Computed values

We ran MS2 on ordered W0.5Mo0.5Se0.5Te1.5 (space group P3m1) (remark: doubtful: it includes the strain energy of another functional's geometry) and found that its E_f is -0.28 eV atom⁻¹. We ran r²SCAN on NbTaSe5 (space group Amm2) (remark: doubtful: it includes the strain energy of another functional's geometry) and found that its E_f is -0.47 eV atom⁻¹. We ran revPBE on Co2FeMn (space group Cmm2) (remark: doubtful: it includes the strain energy of another functional's geometry) and found that its E_f is 0.07 eV atom⁻¹. When CuAuI2 (space group P3m1) is calculated with PBE+SOC (remark: doubtful: it includes the strain energy of another functional's geometry), the E_f is -0.10 eV atom⁻¹. When ordered HfSe1.25Te0.75 (space group Cm) (Cm order with 46% unlike pairs) is calculated with SevenNet-l3i5 (machine-learned potential) (remark: doubtful: it includes the strain energy of another functional's geometry), the E_f is -1.14 eV atom⁻¹. When Pt2Co3W5 (space group P4/mmm) is calculated with MACE-MPA-0 (machine-learned potential), the E_f is -0.05 eV atom⁻¹. We ran WC on ordered Al1.5Ga0.5S3 (space group R3) and found that its E_f is -1.13 eV atom⁻¹. When NbP (niobium phosphide) (space group I4_1md) is calculated with r²SCAN (remark: doubtful: it includes the strain energy of another functional's geometry), the E_f is -1.11 eV atom⁻¹. We ran MS2 on BaPbZr2O6 (space group P4mm) and found that its E_f is -3.05 eV atom⁻¹. We ran MACE-MPA-0 (machine-learned potential) on Sn4CdBa3O12 (space group Pmm2) and found that its E_f is -2.08 eV atom⁻¹. When GeSn2S3Se3 (space group P3m1) is calculated with PET-OMAD-S (machine-learned potential) (remark: doubtful: it includes the strain energy of another functional's geometry), the E_f is -0.32 eV atom⁻¹. When GaAlSe3 (space group Imma) is calculated with GGA-PBEsol, the E_f is -0.50 eV atom⁻¹. When Sm2Mn2Fe13Al2 (space group C2/m) is calculated with GGA-PBE, the E_f is -0.04 eV atom⁻¹. We ran GGA-PBEsol on Nb3N2 (space group R-3m) (remark: doubtful: it includes the strain energy of another functional's geometry) and found that its E_f is -1.03 eV atom⁻¹. We ran r²SCAN on Bi2ZnGeO6 (space group R3) (remark: doubtful: it includes the strain energy of another functional's geometry) and found that its E_f is -1.55 eV atom⁻¹. When TiNbSi4 (space group C2/m) is calculated with GGA-PBE (remark: doubtful: it includes the strain energy of another functional's geometry), the E_f is -0.47 eV atom⁻¹. When Zn2HgPSb (space group P4mm) is calculated with PET-OMat-S (machine-learned potential) (remark: doubtful: it includes the strain energy of another functional's geometry), the E_f is 0.13 eV atom⁻¹. When Ba2ZrPbO6 (space group Fm-3m) is calculated with r²SCAN, the E_f is -2.81 eV atom⁻¹. Experiment gives Ge3N4 (phase not stated) a formation enthalpy of -15.7 kcal/mol (298 K). When Ge3N4 (germanium nitride) (space group I-43d) is calculated with PET-MAD-S 1.6+D3(BJ) (machine-learned potential), the E_f is -0.19 eV atom⁻¹. We ran rev-vdW-DF2 on RePdSe2Te2 (space group Pm) and found that its E_f is -0.07 eV atom⁻¹. We ran GGA-PBE on KRbGeF6 (space group P3m1) and found that its E_f is -2.78 eV atom⁻¹. When ordered In0.4Ga0.4Al0.2As (space group R3m) is calculated with GGA-PBEsol, the E_f is -0.26 eV atom⁻¹. When VTaK2O6 (space group Fm-3m) is calculated with GGA-PBE, the E_f is -2.38 eV atom⁻¹. We ran SevenNet-l3i5 (machine-learned potential) on ordered KTa0.5Nb0.5O3 (space group P4/mmm) and found that its E_f is -2.55 eV atom⁻¹.